Formula & Space group & Functional & Crystal density [g/cm³] & Decomposition energy ΔE$_d$ (compound minus competing phases) [meV/atom] & Cohesive energy per atom [eV atom⁻¹] & Density of states at the Fermi level [per eV per atom] \\
\hline
Ir2AsO5 & Immm & r²SCAN+rVV10 & 10.46 & 159 & 4.96 & 0.19 \\
LiLa2In & Fm-3m & DFT-r2SCAN & 5.43 & 39 & 3.32 & 0.92 \\